DFT results

According to harmonic transition-state theory on RPBE//rev-vdW-DF2, the reaction HCOOH* → HCOO* + H* on Ru(0001) precovered with 2.9 tmm per nm² (1.02 nm² cell, tmm: trimethylenemethane) (remark: the barrier may be too high, as the path starts above the reactants' lowest state; the reactant is unbound in this method, so this means little) has a log10(kf/s⁻¹) at 200 °C of 12.7, a log10(kf/s⁻¹) at 300 °C of 12.8 and a log10(kf/s⁻¹) at 400 °C of 12.9.
According to harmonic transition-state theory on RPBE//rev-vdW-DF2, the reaction Ir(Me-amd)(CO)2* → Ir(CO)2* + Me-amd* on Ir(111) precovered with 5.6 NH per nm² (1.61 nm² cell, Me-amd: N,N'-dimethylacetamidinate) (remark: the layer has a lower arrangement that the search missed; the layer rearranges into a higher form than its reference, and a lower one may exist; the search may have missed a lower arrangement of the layer; may be too fast, as any rise to the separated fragments isn't counted; the reactant is unbound in this method, so this means little) has a log10(kf/s⁻¹) at 200 °C of 11.0, a log10(kf/s⁻¹) at 300 °C of 11.5 and a log10(kf/s⁻¹) at 400 °C of 11.9.
At the harmonic transition-state theory on rev-vdW-DF2 level, the reaction SiHI2* → SiHI* + I* on Ru/Si-terminated CsCl-type RuSi(110) precovered with 14.4 Si per nm² (0.97 nm² cell) (remark: this method missed its lab check on clean surfaces' barriers) shows a log10(kf/s⁻¹) at 200 °C of 9.6, a log10(kf/s⁻¹) at 300 °C of 10.1 and a log10(kf/s⁻¹) at 400 °C of 10.5.
At the harmonic transition-state theory on r2SCAN+rVV10//rev-vdW-DF2 level, the reaction Rh(EtCp)(cod)* → Rh(cyclo[CH2CH2CHCHCH2CHCHCH])(EtCp)* + H* on Rh(111) precovered with 1.3 (EtCp) per nm² (1.57 nm² cell, cod: 1,5-cyclooctadiene) (remark: the same calculation in rev-vdW-DF2 missed its lab check on clean surfaces' barriers; the slab's lower magnetic state isn't used; may be too fast, as any rise to the separated fragments isn't counted) shows a log10(kf/s⁻¹) at 200 °C of 8.5, a log10(kf/s⁻¹) at 300 °C of 9.3 and a log10(kf/s⁻¹) at 400 °C of 9.8.
At the harmonic transition-state theory on RPBE//rev-vdW-DF2 level, the reaction TaHCp2(NH)* → TaCp2(NH)* + H* on N-terminated ε-TaN(10-11) shows a log10(kf/s⁻¹) at 200 °C of 12.6, a log10(kf/s⁻¹) at 300 °C of 12.7, a log10(kf/s⁻¹) at 400 °C of 12.8 and a lg(k_rev/s⁻¹) at 300 °C, site-normalised, unit coverages of 8.0.
According to harmonic transition-state theory on r2SCAN+rVV10//rev-vdW-DF2, the reaction Al(CH3CH(CH2)CH3)I2* → AlI2* + CH3CH(CH2)CH3* on Al/Cu-terminated η2-CuAl(001) (axes b < c < a) (remark: the same calculation in rev-vdW-DF2 missed its lab check on barriers) has a log10(kf/s⁻¹) at 200 °C of 5.8, a log10(kf/s⁻¹) at 300 °C of 6.9, a log10(kf/s⁻¹) at 400 °C of 7.7, a lg(k_rev/s⁻¹) at 300 °C, site-normalised, unit coverages of 8.8 and a log10 of the reaction probability per incident gas molecule at 300 °C of 0.0.
At the harmonic transition-state theory on r2SCAN+rVV10//rev-vdW-DF2 level, the elementary step Ni(CH2CHCH2)2* → Ni(CH2CHCH2)(CH2CHCH)* + H* over Al/Ni-terminated NiAl(110) with 12.8 Al adatoms per nm² (0.94 nm² cell) (remark: the same calculation in rev-vdW-DF2 missed its lab check on clean surfaces' barriers; the surface itself rearranges; may be too fast, as any rise to the separated fragments isn't counted) shows a log10(kf/s⁻¹) at 200 °C of 4.6, a log10(kf/s⁻¹) at 300 °C of 6.0, a log10(kf/s⁻¹) at 400 °C of 7.1 and a log10 of the reaction probability per incident gas molecule at 300 °C of 0.0.
According to harmonic transition-state theory on optB88-vdW//rev-vdW-DF2, the reaction H2* → 2 H* on Al-terminated Al3Ti(110) precovered with 11.4 Cl per nm² (1.4 nm² cell) (remark: the same calculation in rev-vdW-DF2 missed its lab check on clean surfaces' barriers; the surface itself rearranges; an adsorbed state may be short-lived; the layer has a lower arrangement that the search missed; the barrier may be far too high, as the path may not begin at the reactant's lowest pose; may include a further rebuilding of the surface; a lower path may have been missed; DFT didn't follow the whole path) has a log10(kf/s⁻¹) at 200 °C of 1.8, a log10(kf/s⁻¹) at 300 °C of 3.2 and a log10(kf/s⁻¹) at 400 °C of 4.1.